{"compound": "gaseous SeO2Br⁺", "system": "singlet, rearranged, cation of: bromodioxoselenium", "method": "ωB97X-D3(BJ)", "closest Se-O distance [angstrom]": 1.564, "d(Se–Br) [angstrom]": 3.077}